* Al4PAs3 (Pm): PBEsol mean distance from the Al site to its 4 nearest neighbours 2.437 Å